Relaxed structures from a DFT study of Cu on Ga's site at the As core of the perfect 60° dislocation in GaAs (F-43m)

They can include metastable forms and reference structures, such as a clean host or a free molecule. Learned potentials proposed many of the starting structures, and made any amorphous part.

The defect in the dipole's cell (As288CuGa287, charge +2), relaxed in r2SCAN:
576
Lattice="18.9511 -19.7375 -0.8986 22.6495 19.7375 0.508 0 0 16.0337" pbc="T T T"
As 24.826 -0.433 -0.214
As 23.019 -3.706 0.019
Ga 18.344 -2.875 -0.001
Ga 25.328 -2.87 0.023
Ga 23.189 -6.171 0.145
As 16.096 -3.734 0.083
Ga 11.627 -2.973 0.1
As 20.643 -16.857 0.207
Ga 23.02 -16.018 0.209
As 23.192 -13.553 0.239
As 25.611 -10.269 0.238
Ga 20.937 -9.451 0.222
As 20.881 -6.989 0.162
As 27.962 -6.916 0.215
Ga 16.281 -6.179 0.213
As 30.341 -3.435 0.195
Ga 16.123 -16.041 0.261
As 16.282 -13.586 0.321
Ga 25.556 -12.758 0.262
Ga 18.585 -12.742 0.262
As 18.632 -10.284 0.263
Ga 27.957 -9.433 0.284
Ga 30.305 -5.991 0.279
Ga 14.084 -9.5 0.38
As 14.035 -7.077 0.381
As 11.793 -10.29 0.504
Ga 32.879 -2.741 0.495
Ga 9.497 -6.327 0.592
As 7.18 -7.026 0.705
As 9.482 -3.92 0.697
As 40.431 -0.436 0.659
As 33.506 -0.319 0.737
Ga 35.914 0.441 0.689
As 36.461 2.866 0.833
Ga 5.178 -2.848 0.866
Ga 1.199 0.444 1.046
Ga 32.14 3.968 1.005
Ga 34.448 7.04 0.955
As 5.76 -0.429 1.052
Ga 8.192 0.399 1.11
As 8.837 2.791 1.144
As 29.904 3.111 1.146
As 32.134 6.357 1.058
Ga 27.569 7.082 1.239
Ga 29.827 10.296 1.153
Ga 11.394 3.51 1.296
As 11.314 6.042 1.283
Ga 13.658 6.933 1.343
As 13.662 9.452 1.286
As 27.532 9.505 1.251
Ga 22.973 10.279 1.349
Ga 25.333 13.591 1.332
Ga 25.452 3.744 1.421
As 18.402 6.146 1.42
As 25.319 6.191 1.356
Ga 20.709 6.977 1.411
As 20.669 9.441 1.379
Ga 16.005 10.273 1.356
As 23.03 12.739 1.375
As 16.067 12.762 1.357
Ga 18.426 13.556 1.395
As 25.51 16.048 1.412
As 16.244 2.827 1.485
As 23.215 2.86 1.519
Ga 18.548 3.676 1.51
As 18.625 16.023 1.455
Ga 20.998 16.863 1.46
As 14.384 -0.526 1.554
Ga 16.629 0.368 1.69
Ga 23.629 0.421 1.749
As 21.37 -0.437 1.774
As 28.275 -0.358 1.784
As 19.52 -3.712 2.026
Ga 21.801 -2.879 1.994
As 26.608 -3.655 2.072
Ga 14.933 -2.875 2.063
Ga 28.954 -2.771 2.128
Ga 30.27 0.904 2.069
Ga 19.536 -16.021 2.218
Ga 22.045 -12.731 2.243
As 22.1 -10.266 2.23
Ga 24.431 -9.451 2.233
As 17.427 -7.005 2.219
As 24.395 -6.975 2.167
Ga 19.709 -6.167 2.157
Ga 26.722 -6.135 2.195
As 12.695 -3.744 2.225
As 17.202 -16.887 2.253
As 19.715 -13.563 2.26
Ga 15.187 -12.738 2.338
As 29.12 -10.305 2.311
Ga 17.493 -9.455 2.269
As 31.48 -6.885 2.315
Ga 12.856 -6.187 2.342
As 15.212 -10.303 2.367
Ga 10.645 -9.501 2.521
Ga 33.857 -6.123 2.457
As 34.019 -3.637 2.506
As 10.617 -7.093 2.575
Ga 36.453 -2.864 2.565
Ga 6.084 -6.201 2.737
As 36.975 -0.432 2.683
Ga 39.356 0.416 2.672
As 6.18 -3.768 2.838
Ga 8.48 -3.067 2.776
Ga 32.572 0.727 2.783
Ga 35.462 3.788 2.855
As 35.544 6.211 2.938
As 2.296 -0.413 3.034
As 33.173 3.084 2.978
As 9.108 -0.713 3.085
Ga 4.681 0.44 3.062
As 5.209 2.87 3.106
Ga 7.654 3.632 3.149
Ga 31.002 7.124 3.082
As 30.971 9.528 3.136
Ga 28.766 3.909 3.167
As 7.763 6.121 3.174
As 28.722 6.317 3.226
As 12.679 2.714 3.349
Ga 10.14 6.91 3.264
As 24.116 9.458 3.345
Ga 12.492 10.322 3.271
Ga 26.398 10.309 3.271
As 26.435 12.747 3.317
As 26.603 2.916 3.431
Ga 14.994 3.641 3.449
As 14.882 6.127 3.372
As 21.882 6.158 3.42
Ga 17.208 6.967 3.41
Ga 24.163 7.006 3.363
As 17.182 9.445 3.369
Ga 19.51 10.263 3.382
As 19.575 12.731 3.396
Ga 21.903 13.565 3.388
Ga 24.439 16.893 3.431
Ga 13.212 0.25 3.496
As 19.764 2.856 3.54
Ga 22.041 3.701 3.506
As 22.105 16.025 3.453
As 17.886 -0.441 3.738
Ga 20.154 0.408 3.733
Ga 27.048 0.499 3.737
As 24.826 -0.43 3.796
As 23.019 -3.705 4.027
Ga 18.324 -2.873 4
Ga 25.328 -2.867 4.031
As 16.076 -3.746 4.079
As 20.649 -16.859 4.214
Ga 23.028 -16.024 4.214
As 23.194 -13.558 4.246
As 25.613 -10.274 4.248
Ga 20.936 -9.449 4.229
As 20.88 -6.988 4.169
As 27.962 -6.917 4.225
Ga 16.269 -6.186 4.217
Ga 23.189 -6.169 4.154
As 30.341 -3.435 4.203
Ga 16.122 -16.042 4.266
As 16.283 -13.588 4.326
Ga 25.559 -12.765 4.273
Ga 18.584 -12.739 4.267
As 18.631 -10.281 4.268
Ga 27.958 -9.435 4.297
As 13.997 -7.024 4.335
Ga 30.305 -5.993 4.288
Ga 11.662 -3.012 4.338
Ga 14.066 -9.458 4.36
As 11.183 -0.638 4.412
As 11.786 -10.276 4.504
Ga 32.877 -2.742 4.502
Ga 9.476 -6.352 4.612
As 7.166 -7.042 4.721
As 9.485 -3.968 4.738
As 40.443 -0.437 4.664
As 33.504 -0.32 4.743
Ga 35.91 0.441 4.695
As 36.46 2.865 4.839
Ga 5.186 -2.852 4.872
Ga 1.218 0.441 5.045
Ga 32.141 3.973 5.011
Ga 34.446 7.051 4.958
As 5.746 -0.44 5.07
Ga 8.176 0.35 5.079
As 32.134 6.362 5.064
As 8.838 2.758 5.158
As 29.906 3.113 5.153
Ga 27.565 7.078 5.247
Ga 29.818 10.286 5.163
Ga 11.377 3.461 5.308
As 11.32 6.008 5.285
As 13.661 9.446 5.296
As 27.526 9.499 5.26
Ga 25.338 13.591 5.338
Ga 25.449 3.743 5.429
As 18.406 6.152 5.429
As 25.315 6.189 5.364
Ga 13.657 6.926 5.353
Ga 20.712 6.981 5.419
As 20.672 9.444 5.386
Ga 16.005 10.271 5.364
Ga 22.976 10.281 5.356
As 23.034 12.74 5.382
As 16.068 12.76 5.365
Ga 18.426 13.556 5.403
As 25.518 16.045 5.417
As 16.255 2.836 5.499
As 23.212 2.86 5.526
Ga 18.557 3.686 5.521
As 18.628 16.022 5.463
Ga 21.001 16.863 5.466
As 14.45 -0.529 5.646
Ga 16.686 0.39 5.711
As 21.358 -0.437 5.778
As 28.278 -0.357 5.79
Ga 23.619 0.42 5.756
As 19.512 -3.712 6.025
Ga 21.794 -2.879 5.997
As 26.61 -3.654 6.078
Ga 14.942 -2.921 6.082
Ga 28.956 -2.77 6.136
Ga 30.272 0.905 6.076
Ga 19.534 -16.021 6.22
Ga 22.043 -12.73 6.246
As 22.099 -10.265 6.235
Ga 24.43 -9.45 6.238
As 17.421 -7.008 6.222
As 24.395 -6.975 6.173
Ga 19.702 -6.168 6.161
Ga 26.722 -6.134 6.203
As 17.201 -16.888 6.257
As 19.713 -13.563 6.264
Ga 15.184 -12.73 6.333
As 15.203 -10.292 6.347
As 29.122 -10.322 6.319
Ga 17.489 -9.457 6.273
As 31.479 -6.889 6.323
As 12.756 -3.865 6.332
Ga 12.877 -6.275 6.379
Ga 10.64 -9.517 6.534
Ga 33.856 -6.125 6.464
As 34.016 -3.639 6.512
As 10.615 -7.118 6.589
Ga 36.45 -2.865 6.57
As 36.971 -0.433 6.686
Ga 39.35 0.416 6.669
Ga 6.077 -6.204 6.751
Ga 8.471 -3.079 6.793
Ga 32.575 0.728 6.79
As 6.17 -3.772 6.854
Ga 35.463 3.79 6.859
As 35.542 6.214 6.94
As 2.292 -0.414 7.047
As 33.173 3.085 6.984
As 9.078 -0.719 7.138
Ga 4.678 0.437 7.073
As 5.209 2.865 7.117
Ga 30.998 7.116 7.091
As 30.967 9.518 7.146
Ga 7.659 3.615 7.161
Ga 28.764 3.905 7.175
As 7.765 6.107 7.185
As 28.719 6.312 7.234
Ga 10.146 6.884 7.27
Ga 12.491 10.317 7.279
Ga 26.395 10.306 7.281
As 26.43 12.743 7.328
As 12.673 2.707 7.369
As 26.601 2.914 7.439
As 14.88 6.121 7.383
As 21.882 6.158 7.429
Ga 17.208 6.964 7.42
Ga 24.161 7.006 7.372
As 17.181 9.442 7.377
As 24.114 9.456 7.354
Ga 19.509 10.262 7.39
As 19.575 12.73 7.404
Ga 21.904 13.564 7.395
Ga 24.443 16.891 7.436
Ga 13.168 0.253 7.542
Ga 14.997 3.636 7.464
Ga 22.042 3.701 7.516
As 22.107 16.024 7.46
As 19.766 2.856 7.551
Ga 20.159 0.41 7.75
Ga 27.048 0.497 7.741
As 17.893 -0.444 7.763
As 24.826 -0.431 7.799
As 23.019 -3.707 8.028
Ga 18.343 -2.879 8.013
Ga 25.327 -2.869 8.036
As 16.101 -3.75 8.101
As 20.641 -16.857 8.218
Ga 23.019 -16.016 8.216
Ga 20.934 -9.452 8.234
As 20.879 -6.991 8.172
As 27.962 -6.919 8.23
Ga 16.277 -6.194 8.23
Ga 23.187 -6.17 8.158
As 30.341 -3.436 8.211
Ga 16.121 -16.041 8.27
As 16.279 -13.586 8.325
As 23.19 -13.552 8.251
Ga 25.555 -12.762 8.276
Ga 18.583 -12.743 8.274
As 18.629 -10.286 8.272
As 25.611 -10.272 8.253
Ga 27.958 -9.438 8.299
Ga 30.304 -5.993 8.296
Ga 14.081 -9.507 8.372
As 14.028 -7.089 8.355
Ga 11.656 -3.052 8.362
As 11.789 -10.294 8.513
Ga 32.879 -2.742 8.51
As 11.162 -0.684 8.458
Ga 9.474 -6.375 8.625
As 7.162 -7.053 8.73
As 40.421 -0.437 8.665
Ga 35.915 0.441 8.702
As 9.476 -3.99 8.753
As 33.507 -0.32 8.751
As 36.46 2.866 8.846
Ga 5.175 -2.855 8.884
Ga 1.184 0.446 9.04
Ga 32.14 3.966 9.019
Ga 34.446 7.038 8.966
As 5.724 -0.442 9.097
Ga 8.163 0.336 9.134
As 32.133 6.353 9.071
As 8.829 2.745 9.186
As 29.904 3.106 9.16
Ga 29.814 10.276 9.172
Ga 11.368 3.436 9.339
As 11.32 5.992 9.301
Ga 27.563 7.073 9.256
As 13.659 9.441 9.304
As 27.522 9.494 9.269
Ga 25.331 13.587 9.347
Ga 25.449 3.742 9.437
As 18.403 6.147 9.439
As 25.314 6.187 9.373
Ga 13.655 6.919 9.365
Ga 20.709 6.978 9.428
As 20.668 9.441 9.395
Ga 16.003 10.267 9.373
Ga 22.972 10.278 9.365
As 23.029 12.737 9.391
As 16.065 12.757 9.373
Ga 18.423 13.554 9.41
As 25.509 16.04 9.428
As 16.25 2.827 9.514
As 23.213 2.859 9.535
Ga 18.554 3.68 9.531
As 18.621 16.02 9.468
Ga 20.992 16.861 9.468
As 14.415 -0.539 9.689
Ga 16.669 0.378 9.729
As 21.373 -0.44 9.785
As 28.274 -0.36 9.798
Ga 23.629 0.421 9.762
As 19.532 -3.718 10.033
Ga 21.808 -2.881 10.005
As 26.607 -3.656 10.085
Ga 14.958 -2.93 10.101
Ga 28.953 -2.772 10.143
Ga 30.271 0.899 10.083
Ga 19.533 -16.022 10.23
As 22.096 -10.266 10.243
Ga 24.428 -9.451 10.245
As 17.433 -7.019 10.229
As 24.393 -6.975 10.18
Ga 19.711 -6.173 10.169
Ga 26.721 -6.136 10.209
As 17.198 -16.884 10.266
As 19.711 -13.563 10.274
Ga 15.188 -12.749 10.346
Ga 22.041 -12.73 10.256
As 29.12 -10.316 10.323
Ga 17.494 -9.467 10.282
As 31.479 -6.888 10.331
As 12.791 -3.934 10.306
As 15.214 -10.318 10.363
Ga 12.889 -6.338 10.377
Ga 10.641 -9.54 10.542
Ga 33.856 -6.125 10.473
As 34.018 -3.639 10.522
As 10.615 -7.143 10.596
Ga 36.452 -2.865 10.58
As 36.973 -0.432 10.697
Ga 39.353 0.418 10.684
Ga 6.073 -6.216 10.758
Ga 8.468 -3.111 10.808
Ga 32.574 0.724 10.798
As 6.162 -3.782 10.864
Ga 35.462 3.784 10.869
As 2.239 -0.412 11.042
Ga 4.592 0.458 11.047
As 33.172 3.081 10.994
As 35.542 6.206 10.951
As 5.19 2.873 11.117
Ga 30.997 7.106 11.099
As 9.028 -0.744 11.236
Ga 7.641 3.631 11.17
Ga 28.764 3.899 11.183
As 7.757 6.119 11.188
As 28.717 6.305 11.242
As 30.965 9.506 11.152
Ga 10.139 6.894 11.272
Ga 12.49 10.318 11.286
Ga 26.392 10.302 11.289
As 26.424 12.739 11.336
As 12.666 2.696 11.42
As 26.6 2.91 11.447
As 14.876 6.117 11.394
As 21.881 6.157 11.437
Ga 17.204 6.96 11.43
Ga 24.16 7.004 11.38
As 17.178 9.439 11.386
As 24.111 9.454 11.362
Ga 19.506 10.259 11.399
As 19.57 12.726 11.412
Ga 21.896 13.561 11.402
Ga 24.417 16.889 11.436
Ga 14.998 3.631 11.486
Ga 22.041 3.701 11.524
As 22.089 16.021 11.465
As 19.766 2.855 11.561
Ga 13.348 0.302 11.712
Ga 20.172 0.41 11.749
As 17.914 -0.448 11.76
As 24.826 -0.434 11.81
Ga 27.048 0.495 11.752
As 23.021 -3.707 12.042
Ga 18.361 -2.881 12.015
Ga 25.328 -2.871 12.047
As 16.129 -3.766 12.099
As 20.64 -16.857 12.23
Ga 23.016 -16.018 12.228
Ga 20.935 -9.452 12.246
As 20.881 -6.991 12.185
As 27.961 -6.917 12.238
Ga 16.289 -6.208 12.235
Ga 23.189 -6.171 12.169
As 30.34 -3.436 12.219
Ga 16.122 -16.042 12.284
As 16.281 -13.588 12.344
As 23.189 -13.553 12.261
Ga 25.554 -12.758 12.285
Ga 18.583 -12.742 12.286
As 18.63 -10.285 12.286
As 25.609 -10.269 12.261
Ga 27.956 -9.435 12.305
Ga 30.304 -5.992 12.303
Ga 14.088 -9.527 12.383
As 14.044 -7.111 12.363
Ga 11.702 -3.275 12.356
As 11.275 -0.886 12.388
As 11.791 -10.298 12.526
Ga 32.878 -2.742 12.519
Ga 9.467 -6.416 12.632
As 7.152 -7.073 12.736
As 40.428 -0.436 12.683
Ga 35.913 0.44 12.713
As 9.463 -4.035 12.762
As 33.505 -0.32 12.76
Ga 5.141 -2.856 12.873
As 36.46 2.865 12.857
Ga 32.14 3.965 13.029
Ga 34.446 7.034 12.978
As 5.614 -0.422 13.054
Ga 1.195 0.445 13.068
Ga 7.973 0.384 13.107
As 32.132 6.353 13.082
As 8.797 2.748 13.179
As 29.904 3.107 13.171
Ga 29.81 10.259 13.178
As 11.308 6.012 13.301
Ga 27.56 7.066 13.263
As 13.658 9.443 13.312
As 27.517 9.485 13.277
Ga 11.378 3.469 13.398
Ga 25.448 3.737 13.445
As 18.403 6.148 13.448
As 25.311 6.182 13.381
Ga 13.65 6.921 13.375
Ga 20.709 6.977 13.436
As 20.667 9.44 13.404
Ga 16.002 10.267 13.381
Ga 22.971 10.277 13.373
As 23.023 12.735 13.398
As 16.065 12.757 13.382
Ga 18.424 13.554 13.419
Ga 25.324 13.586 13.353
As 25.483 16.041 13.427
As 16.25 2.826 13.529
As 23.212 2.856 13.543
Ga 18.551 3.681 13.54
As 18.623 16.021 13.48
Ga 20.995 16.863 13.483
Ga 16.7 0.372 13.723
As 14.46 -0.491 13.807
As 21.367 -0.44 13.796
As 28.276 -0.36 13.808
Ga 23.626 0.417 13.772
Ga 21.804 -2.881 14.017
As 19.526 -3.715 14.051
As 26.608 -3.656 14.096
Ga 14.988 -2.889 14.065
Ga 30.271 0.9 14.093
Ga 19.534 -16.021 14.243
As 17.431 -7.012 14.248
As 24.394 -6.974 14.191
Ga 19.711 -6.17 14.181
Ga 26.722 -6.135 14.218
Ga 28.954 -2.772 14.153
As 17.2 -16.886 14.279
As 19.713 -13.563 14.285
Ga 22.043 -12.73 14.267
As 22.098 -10.265 14.254
As 29.119 -10.308 14.332
Ga 17.494 -9.462 14.296
Ga 24.429 -9.45 14.255
As 31.479 -6.885 14.339
As 12.866 -3.986 14.32
Ga 15.188 -12.74 14.363
As 15.211 -10.305 14.389
Ga 12.917 -6.383 14.396
Ga 33.856 -6.124 14.481
As 34.017 -3.638 14.531
Ga 10.642 -9.537 14.555
As 10.626 -7.137 14.608
Ga 36.451 -2.865 14.59
As 36.972 -0.432 14.708
Ga 39.352 0.417 14.697
Ga 6.053 -6.236 14.758
Ga 8.378 -3.136 14.774
Ga 32.574 0.726 14.809
As 6.097 -3.807 14.854
Ga 35.463 3.786 14.88
As 11.222 -0.698 14.961
As 33.173 3.083 15.004
As 35.544 6.209 14.964
As 8.811 -0.735 15.075
As 2.271 -0.411 15.07
Ga 4.642 0.454 15.104
As 5.194 2.876 15.133
Ga 30.998 7.109 15.109
Ga 7.637 3.638 15.168
Ga 28.764 3.902 15.192
As 7.758 6.125 15.198
As 30.966 9.511 15.162
As 28.718 6.309 15.251
Ga 10.139 6.905 15.281
Ga 12.49 10.322 15.294
Ga 26.387 10.293 15.297
As 26.41 12.727 15.343
As 12.635 2.656 15.411
As 14.873 6.111 15.398
As 21.88 6.154 15.446
Ga 17.2 6.958 15.437
Ga 24.16 7 15.389
As 17.178 9.44 15.394
As 24.107 9.449 15.371
Ga 19.507 10.259 15.408
As 19.572 12.728 15.422
Ga 21.9 13.562 15.413
As 26.601 2.912 15.456
Ga 14.944 3.609 15.484
Ga 22.042 3.698 15.532
As 22.099 16.024 15.479
Ga 24.431 16.892 15.457
As 19.766 2.853 15.567
Cu 13.265 0.372 15.652
As 17.906 -0.441 15.782
Ga 20.168 0.407 15.766
Ga 27.048 0.496 15.761
